First-principles data

Q: What does HISS give for an interfacial Si dangling bond (O₂Si back-bonds) at the Si(001)/SiO₂ interface, structural model 2 (0.9 Å into the amorphous SiO2 from interface 1, total charge 0, reaction: Si-H + NH3 → Si-NH2 + H2) (remark: one path at one site in one model; not checked against measurements)?
A: The energy barrier from the initial state to the transition state is 1.47 eV, the energy of the transition state relative to the final state is 0.98 eV and the reaction energy, ΔE is 0.49 eV.

Q: What does RPBE ΔSCF on r2SCAN+rVV10 geometries give for a surface O atom (bonded to 3 Ti, and to Hf of the adsorbate; 0.2 Å above the adsorbate-free surface's top heavy atom) beside reacted Hf(NMe2)4 (turned into C8H27HfN4 (with H3 from the slab, on O)) on O/TiN(111) (1 ML in bulk-continuation N sites, 1/3 of the O present as OH) (surface coverage 0.62 nm⁻²) (remark: its lab check passed, but had no case like this; an idealized termination; other products may be lower; the hole is probably overscreened in this small cell)?
A: The binding energy of the O 1s photoemission line (zero at the Fermi level, calibrated using one measured line) is 531.24 eV.